Simulation summary

At the r2SCAN meta-GGA level, tetracalcium trialuminate (1 0 0) (I-43m, cubic) shows a surface energy of 1.7 J/m2.
At the r2SCAN meta-GGA level, Ni₃Fe₃B₂ (1 1 -1) (P2₁, monoclinic) shows a surface energy of 2.5 J/m2.
At the r2SCAN meta-GGA level, Al₇Ca₂ (11-26) (R-3m, rhombohedral) shows a surface energy of 0.9 J/m2.
According to r²SCAN+rVV10, Lu₂CaO₄ (1 0 0) (Pnma, orthorhombic) has a surface energy of 1.4 J/m2.